PBE run on trigonal GaAlInH₉ in P3m1 (remark: doubtful: the cell and its end members may not have kept one structure) finished: mixing energy relative to GaAl₂H₉ and GaIn₂H₉ in the P-3m1 structure = 9.859 meV/atom